Task: estimate the DFT (r2SCAN) result for the (010) surface of Zr3AlO in Cmcm.
Answer: electron work function 3.43 eV

Q: What does DFT (r2SCAN) give for the (10-12) surface plane of HfZr2C3 (hafnium zirconium carbide) in P-3m1?
A: The electron work function is 4.08 eV.

Task: estimate the PBEsol+DMFT at 600 K with a fixed double counting result for cubic Laves phase Co2Y (double counting: fixed, bands: pbesol, kelvin: 600).
Answer: percentage of magnetic-ion-derived states at the poorer edge of the DMFT gap E_g, reported as 0 if E_g is zero or set by a wide band 0.00 %

Q: What does DFT (r2SCAN) give for La4Ni3Pb4 intermetallic in R3?
A: The V/N is 26.5 Å^3/atom.

Task: estimate the derived from diffusion Monte Carlo on cohesion (with LDA's fixed nodes) and from the RPA on formation and cohesion (on r2SCAN's orbitals) result for Mg2SrBa3Si4O14 in Cm.
Answer: amount by which the random phase approximation underestimates the cohesive energy 0.23 eV/atom

Q: What does r2SCAN+DMFT at 600 K with a fixed double counting give for Fe4Pt in I4/m (double counting: fixed, kelvin: 600)?
A: The percentage of magnetic-ion-derived states at the poorer edge of the DMFT gap E_g, reported as 0 if E_g is zero or set by a wide band is 0.00 %.

Task: estimate the DFT (r2SCAN) result for silver fluorosilicate (Ag2SiF6) in C2/m.
Answer: calculated energy gap 3.01 eV

Task: estimate the DFT (r2SCAN) result for the (331) surface plane of CsCrN2 (cesium chromium nitride) in Fd-3m.
Answer: E_surf 0.67 J/m2

Q: What does r2SCAN+rVV10 give for VZnAs2S6 in C2?
A: The largest atomic magnetic moment is 2.26 Bohr magnetons, the spontaneous magnetization is 0.00 T and the ferromagnetic stabilization energy relative to the lowest competing magnetic order is -26 meV per magnetic atom.

Q: What does DFT (r2SCAN) give for La2GdO3 (lanthanum gadolinium oxide) in P-3m1?
A: The V/N is 16.2 Å^3/atom.

Q: What does DD-r2SCANH with spin-orbit coupling give for Cu2ZnSiTe2Se2 in P1?
A: The calculated energy gap is 1.56 eV.

Q: What does r2SCAN+rVV10 give for SiH in P-3m1?
A: The crystallographic density D_x is 1.49 g/cc, the decomposition energy ΔE_d (compound minus competing phases) is 49 meV per atom and the cohesive energy E_c is 3.53 eV/atom.

Q: What does DFT (r2SCAN) give for the (11-20) surface plane of ThFe4B (thorium iron boride) in P6/mmm?
A: The electron work function is 3.71 eV.

Q: What does derived from DFT (r2SCAN) give for Sr2OTe in P4/nmm?
A: The r²SCAN bandgap before the G₀W₀ correction is 1.14 eV.

Task: estimate the G₀W₀@r2SCAN (with r2SCAN's spin-orbit coupling added) result for Zn2HgTe2Se in Cmc2_1.
Answer: calculated direct bandgap E_g,dir (G0W0 with SOC) 1.37 eV and calculated energy difference between the lowest direct and fundamental quasiparticle gaps (G₀W₀ including spin–orbit coupling) 0.00 eV

Task: estimate the r2SCAN+U result for Cu3MgV4O14 (copper magnesium vanadium oxide) in P1.
Answer: largest atomic magnetic moment 0.67 Bohr magnetons, spontaneous magnetization 0.04 T and ferromagnetic stabilization energy relative to the lowest competing magnetic order -10 meV per magnetic atom

When Mn3C (Pnma) is measured, the formation enthalpy is -15.048 kJ/mol (298 K).
Q: What does DFT (r2SCAN) give for Mn3C in Pnma?
A: The enthalpy of formation is 0.02 eV/atom.

Task: estimate the DFT (r2SCAN) result for AuBe5-type Ni5Zr.
Answer: magnetic moment per atom 0.26 μ_B/atom

Task: estimate the r2SCAN+U result for Gd2Mo2O7 (gadolinium molybdenum oxide) in I4_1/a.
Answer: enthalpy of formation -2.91 eV/atom

Task: estimate the r2SCAN+rVV10 result for the (112) surface plane of CsCu2P (cesium copper phosphide) in I4_1/amd.
Answer: E_surf 0.69 J/m2

Q: What does DFT (r2SCAN) give for the (0001) surface of AgSn2Te3 in P-3m1?
A: The electron work function is 4.85 eV.

Q: What does DFT (r2SCAN) give for the (211) surface plane of Mn2FeB2 (manganese iron boride) in P4/mbm?
A: The E_surf is 2.70 J/m2.

Task: estimate the PET-OMat corrected by r2SCAN, by classical dynamics at 300 K result for GdScO3 in Pnma.
Answer: linear expansion coefficient α at 300 K from MD with a DFT-corrected force field 9.9 ×10⁻⁶ K⁻¹

Q: What does DFT (r2SCAN) give for the (0001) surface of Ni2Ga in P63/mmc (no spin)?
A: The E_surf is 1.82 J/m2.